Simulation summary

When ZrMnGaC (space group P-6m2) is calculated with PBEsol, the magnetic moment per atom is 0.32 Bohr magnetons per atom. When monoclinic PdPt₅ (space group C2/m) (-1.5% [010] uniaxial strain) is calculated with CHGNet 0.3.0 (machine-learned potential), the average volume per atom is 15.6 Å3/atom. When tetragonal NpOSe (space group P4/nmm) (uniaxially strained by +2.4% along [100], zero transverse strain) is calculated with PBEsol (remark: doubtful), the calculated bandgap is 0.00 eV. We ran PET-OMat-S (machine-learned potential) on hexagonal V₃Co (space group P6₃/mmc) and found that its average volume per atom is 12.8 Å3/atom. We ran PBEsol on rhombohedral Pb₂SbTaO₆ (space group R3̄) (pressure: 6 GPa) and found that its average volume per atom is 13.8 Å3/atom. When tetragonal Sr₂WO₄ (space group I4/mmm) is calculated with PBEsol, the average volume per atom is 14.0 Å3/atom. When W3MoO12 (space group I4mm) (at 12 GPa) is calculated with HSE06, the calculated Eg^dir is 1.541 eV. When rhombohedral Nb₂Ru₃Sn₂ (space group R3m) is calculated with HSE06, the calculated Eg^dir is 1.448 eV. When hexagonal PdCN₂ (space group P6₃/mmc) is calculated with LDA (remark: doubtful: a missing or small moment may come from starting with too little spin, or none), the mean density of states in a window of roughly ±0.4 eV centred on EF is 0.333 states/eV per atom. When tetragonal Rb₂CdPbTe₄ (space group P4/nbm) is calculated with MS-B86bl, the calculated bandgap is 0.23 eV. We ran LDA on hexagonal FeCoPt (space group P6₃/mmc) (pressure: 1.5 GPa) and found that its average volume per atom is 12.0 Å3/atom. We ran HSE12 on triclinic C₁₆H₄F₆P₂Se₂ (space group P1̄) (pressure: 1.5 GPa) and found that its effective mass of electrons is 3.04 m0. We ran PBEsol+SOC on monoclinic Fe₃Co₂Ni₇ (space group C2) and found that its mean density of states in a window of roughly ±0.4 eV centred on EF is 0.873 states/eV per atom, its largest on-site spin moment is 2.741 Bohr magnetons and its largest magnitude of the atomic orbital moment μL is 0.060 Bohr magnetons. When monoclinic GaAl₅P₄As₂ (space group Cm) (biaxial ε∥ = +2%, (001) plane) is calculated with GFN1-xTB (tight binding), the average volume per atom is 22.1 Å3/atom. We ran LDA on a sheet of Mo₂S₂SeTe (ε_biax = +1.6% in plane) (remark: doubtful) and found that its ionization energy is 5.95 eV. When tetragonal In₄Al₂Sb₃As₃ (space group P4̄m2) (biaxial ε∥ = +2.4%, (001) plane) is calculated with r2SCAN, the strain perpendicular to the (001) plane is -2.526 %.